When CdTe (F-43m) is measured, the Debye temperature is 162 K. When cinnabar-type CdTe (space group P3121) is calculated with DFT (PBEsol), the elastic Debye temperature is 173.8 K.

We ran PET-MAD-S 1.6+D3(BJ) (machine-learned potential) on ordered In0.4Ga0.6As (space group C2) and found that its lowest optical phonon at the zone centre (negative if imaginary) is 73.19 cm⁻¹.

We ran PBE+U on RbMnO2 (space group P1) and found that its lattice constant a is 6.635 Å, its lattice constant b is 7.948 Å and its lattice constant c is 8.640 Å.

We ran DFT (PBEsol) on wurtzite cadmium selenide (uniaxial strain ε = +2% along [0001]) (remark: without LO-TO splitting) and found that its highest zone-center phonon is 180 cm-1.

We ran DFT-LDA on a 2D form of PdTaVS6 and found that its formation energy is -0.73 eV/atom.

We ran DFT-LDA on Pd2Ga (space group P-62m) and found that its lowest optical phonon at the zone centre (negative if imaginary) is 75.55 cm⁻¹.

When PbHfO2S (space group P4/mmm) (at 6 GPa) is calculated with DFT (PBE), the lattice constant a is 4.082 Å, the lattice constant c is 5.065 Å, the density is 8.852 g/cm³, the mean distance to the nearest neighbour is 2.308 Å, the shortest distance from Hf to its first shell of neighbours is 2.041 Å and the longest distance from Hf to its first shell of neighbours is 2.041 Å.

Measurements on BaTiO3 (tetragonal, P4mm) find a smallest direct gap of 3.05 eV (single crystal, 298 K, from k^2 extrapolation, optical absorption edge). When rhombohedral barium titanate is calculated with GW (G0W0@LDA), the calculated smallest direct gap is 4.786 eV.

We ran r2SCAN meta-GGA on InGa2AsSb2 (space group I-4m2) (uniaxial strain ε = +1% along [100]) and found that its volume is 28.9 Å³/atom.

We ran DFT (PBEsol) on Ni4GeSi (space group P-6m2) and found that its volume is 11.0 Å³/atom.

We ran DFT (PBEsol) on BaAlAsO3F2 (space group P-62c) and found that its volume is 14.0 Å³/atom.

When MgFBr (space group P63/mmc) (uniaxial strain ε = +2.4% along [1-100]) is calculated with optB88-vdW, the volume is 24.1 Å³/atom.